Computed values

When ferroelectric LiTaO3 ((0001) biaxial strain, ε = +2.4%) is calculated with PBEsol, the strain perpendicular to the (0001) plane is -1.358 %. We ran TPSS on monoclinic ZrNbRu2Si2 (Pm) ((010) biaxial strain, ε = +2%) and found that its calculated energy gap is 0.00 eV. When KNiP3O9 (R3) is calculated with HSE06, the calculated energy gap is 6.12 eV. We ran PBE on a two-dimensional crystal of Au2Ga2S3Te and found that its WF is 5.41 eV. We ran SevenNet-0 (machine-learned potential) on orthorhombic ZrMoN2 (Pmm2) and found that its VRH shear modulus G is 108.4 GPa, its Young's modulus (Voigt–Reuss–Hill average) is 291.3 GPa, its Hill-averaged Poisson ratio is 0.344, its aggregate compressional wave velocity VP is 7.549 km/s, its transverse elastic wave velocity in the polycrystal is 3.679 km/s and its Debye temperature (elastic) is 550.6 K. We ran PBE+U on tetragonal CsRb2Mn2F7 (I4/mmm) and found that its volume per atom is 18.0 Å³/atom. We ran PBE on cubic PtTl4 (Im-3m) (at a pressure of 4 GPa) and found that its N(E) within ~0.2 eV of EF is 0.574 states/eV per atom. When monoclinic WMoSe2Te2 (P21/m) ((001) biaxial strain, ε = +0.8%) is calculated with PBE+D3(BJ), the N(E) within ~0.4 eV of EF is 0.314 states/eV per atom, the E_strain is 1.451 meV per atom and the mean in-plane normal stress in the tension-positive convention is 1.291 GPa. When trigonal LaLuO3 (P3m1) ((0001) biaxial strain, ε = -2.4%) is calculated with GW (G₀W₀@PBE) (remark: doubtful: the result may have an error that comes from the set-up or the analysis), the calculated energy gap is 4.58 eV. When unstrained LaLuO3 (perovskite, Pnma) is measured, the optical gap is 5.6 eV. When rhombohedral In2SeS (R3m) is calculated with SCAN, the CBM effective mass is 0.12 m0. When InAlNSb (P3m1) (-2% uniaxial strain along [0001]) is calculated with LDA (remark: doubtful), the E_strain is 3.103 meV per atom. We ran PW91 on tetragonal CrTiCN (P4/mmm) (remark: not the ground state) and found that its N(E) within ~0.2 eV of EF is 0.586 states/eV per atom, its mean Fermi velocity ⟨vF⟩ is 3.401 10⁵ m/s, its spin polarization near EF is 45.95 % and its largest atomic spin magnetic moment is 1.817 Bohr magnetons. When Al3Pd2 (P-3m1) (on the lattice of Al3Ni2) is calculated with PBEsol, the N(E) within ~0.2 eV of EF is 0.209 states/eV per atom. We ran PET-OMAD-S (machine-learned potential) on trigonal Pb3C2Ge (P3m1) and found that its volume per atom is 22.0 Å³/atom. We ran r²SCAN on Hg3SSeTe (Imm2) and found that its lattice parameter along the a axis is 4.430 Å, its b lattice parameter is 4.431 Å, its lattice parameter c is 18.54 Å, its ρ is 7.667 g/cm3 and its mean NN distance is 2.669 Å. We ran PBE+D3(BJ) on 1T-HfSe2 (biaxially strained by +1.6% in the (0001) plane, cell otherwise fixed) and found that its lowest zone-center optical phonon frequency (negative if imaginary) is 93.89 cm⁻¹. We ran rev-vdW-DF2 on ZrWMo4N6 (P3m1) (at 4 GPa) and found that its N(E) within ~0.4 eV of EF is 0.409 states/eV per atom. We ran PBE+D3(BJ) on cubic Ag2S (Fm-3m) (remark: doubtful) and found that its lowest zone-center optical phonon frequency (negative if imaginary) is 44.58 cm⁻¹. When In2AlSb3 (P3m1) is calculated with PBE, the volume per atom is 34.4 Å³/atom. When trigonal HgZnOSe (P3m1) is calculated with r2SCAN+rVV10, the N(E) within ~0.2 eV of EF is 0.292 states/eV per atom and the mean Fermi velocity ⟨vF⟩ is 2.790 10⁵ m/s. We ran PBE+SOC on tetragonal ZnSiAs2 (P4/mmm) (remark: doubtful) and found that its mean Fermi velocity ⟨vF⟩ is 9.734 10⁵ m/s. We ran PBEsol on monoclinic HfCoIr2Si4 (Pm) ((001) biaxial strain, ε = -1.5%) and found that its lattice parameter along the a axis is 5.408 Å, its b lattice parameter is 3.617 Å, its lattice parameter c is 5.848 Å, its ρ is 10.87 g/cm3, its mean NN distance is 2.342 Å and its shortest Co–neighbor distance in the first coordination shell is 2.193 Å. When tetragonal Li2TaPO6 (P4/m) is calculated with PBE, the ΔEf is -2.16 eV atom⁻¹. We ran WC on EuSrAsI (R3m) and found that its largest atomic spin magnetic moment is 6.790 Bohr magnetons. We ran PBEsol on GeSiO4 (Cmmm) (remark: without LO-TO splitting) and found that its highest phonon wavenumber at q = 0 (without LO–TO splitting) is 872 cm⁻¹. When trigonal Na3Li3P2 (P3m1) is calculated with HSE06@PBE, the calculated energy gap is 1.82 eV. When alpha-quartz SiO2 (P3121) is calculated with PBEsol, the lowest zone-center optical phonon frequency (negative if imaginary) is 121.6 cm⁻¹, the direction-averaged optical dielectric constant is 2.481, the orientationally averaged refractive index in the long-wavelength limit is 1.575 and the optical anisotropy Δn (ne − no) is 0.009. When it is measured, the electronic permittivity is 2.4 (α-quartz), the refractive index is 1.553 (quartz, at 589.3 nm, 293 K) and the size of the birefringence is 0.00906 (quartz, single crystal, at 632.8 nm). When tetragonal TlGa2P3 (I-4m2) is calculated with LDA, the elastic stiffness constant C13 is 58.20 GPa, the elastic stiffness constant C33 is 119.0 GPa, the elastic stiffness constant C44 is 55.40 GPa, the Hill-averaged Poisson ratio is 0.265, the aggregate compressional wave velocity VP is 4.955 km/s and the transverse elastic wave velocity in the polycrystal is 2.801 km/s. When orthorhombic AgSbS2 (Pmmm) is calculated with PET-OMat-S (machine-learned potential), the ΔEf is -0.03 eV atom⁻¹. Experimentally, AgSbS2 (phase not stated) has a formation enthalpy of -103 kJ/mol (298 K, EMF). When tetragonal VHfCN (P4/mmm) ((001) biaxial strain, ε = -2%) is calculated with PBE, the strain perpendicular to the (001) plane is 0.650 %. When ScMoGa2 (Pmm2) (+2% biaxial strain in the (001) plane) is calculated with PBEsol, the calculated energy gap is 0.00 eV. When antifluorite K2Te is calculated with r2SCAN+D3(BJ) (remark: without LO-TO splitting), the highest phonon wavenumber at q = 0 (without LO–TO splitting) is 113 cm⁻¹.